## Sc4Rh2PtSn (R-3m)
r2SCAN results
field gradient Vzz (Pt): 4.97 ×10²¹ V/m²
field gradient's asymmetry (Pt): 0.00